First-principles data

When Rb2Al(IO3)6 (space group R-3) is calculated with DFT (r2SCAN), the plasma frequency is 0.51 eV, the rms Fermi velocity is 0.72 ×10⁵ m/s, the resistivity times mean free path is 158 ×10⁻¹⁶ Ω m², the lowest plasma frequency is 0.38 eV, the highest plasma frequency is 0.56 eV and the resistivity times mean free path along best axis is 139 ×10⁻¹⁶ Ω m².